DFT results

LAK gives orthorhombic NbAl (Cmme, no. 67) (with the lattice vectors of WAl) a density of states within about 0.2 eV of the Fermi level of 0.360 states/eV per atom and a mean Fermi velocity of 6.246 10⁵ m/s. AM05 gives tetragonal Sr2TiNbO6 (I4/m, no. 87) ((001) in-plane biaxial strain of +3%, no out-of-plane cell relaxation) a density of states within about 0.2 eV of the Fermi level of 0.222 states/eV per atom, an energy relative to the unstrained cell of 27.10 meV/atom and a mean in-plane stress, positive in tension of 10.90 GPa. GGA-PBEsol predicts that hexagonal In (P6_3/mmc, no. 194) (remark: doubtful) has a density of states within about 0.2 eV of the Fermi level of 0.445 states/eV per atom and a mean Fermi velocity of 12.13 10⁵ m/s. GGA-PBEsol predicts that trigonal AgIn (P3m1, no. 156) ((0001) in-plane biaxial strain of +2.4%, no out-of-plane cell relaxation) (remark: doubtful: the k-mesh, or the interpolation on it, may be too coarse) has a density of states within about 0.2 eV of the Fermi level of 0.348 states/eV per atom. r2SCAN meta-GGA gives Ti2Mo2C3 (R3m) (+2% biaxial strain in the (0001) plane) a density of states within about 0.2 eV of the Fermi level of 0.562 states/eV per atom, an energy relative to the unstrained cell of 14.80 meV/atom and a mean in-plane stress, positive in tension of 10.18 GPa. GGA-PBEsol gives trigonal NbSiC2 (P3m1, no. 156) ((0001) in-plane biaxial strain of +2%, no out-of-plane cell relaxation) a density of states within about 0.2 eV of the Fermi level of 0.344 states/eV per atom, an energy relative to the unstrained cell of 12.51 meV/atom and a mean in-plane stress, positive in tension of 8.412 GPa. GGA-PBE predicts that orthorhombic CoNiAl2 (Cmcm, no. 63) ((001)-plane biaxial strain: +1%) has a density of states within about 0.2 eV of the Fermi level of 0.667 states/eV per atom, a spin polarisation near the Fermi level of -14.25 %, a largest spin moment on one atom of 0.371 μB, an energy relative to the unstrained cell of 2.290 meV/atom and a mean in-plane stress, positive in tension of 3.176 GPa. DFT-LDA predicts that α-SnO has a density of states within about 0.2 eV of the Fermi level of 0.052 states/eV per atom. r2SCAN meta-GGA gives a 2D form of VWSe4 a density of states within about 0.2 eV of the Fermi level of 0.331 states/eV per atom, a spin polarisation near the Fermi level of -29.48 % and a largest spin moment on one atom of 0.955 μB. LAK gives SiSn (P3m1) a density of states within about 0.2 eV of the Fermi level of 0.130 states/eV per atom. LAK predicts that cubic NbW2Al (Fm-3m, no. 225) has a density of states within about 0.2 eV of the Fermi level of 0.924 states/eV per atom and a mean Fermi velocity of 4.311 10⁵ m/s. revTPSS gives PdPtSbPb (P3m1) a density of states within about 0.2 eV of the Fermi level of 0.448 states/eV per atom and a mean Fermi velocity of 7.626 10⁵ m/s.